DFT results

Cd(0001)/CaWO4(001) interface
functional: r²SCAN+rVV10
remark: this method failed a lab check: a work of adhesion's change between two substrates
work of separation: 0.37 J/m²
work of adhesion (at most twice the metal's surface energy): 0.37 J/m²
contact angle: 101 degrees